First-principles data

Formula & Space group & System & Theory & Density of states within about 0.4 eV of the Fermi level [states/eV per atom] \\
\hline
Nb2AsP & Cm & +2% uniaxial strain along [001] & WC & 0.272 \\
Pb3Ge7C2 & Cm & - & PBE & 0.333 \\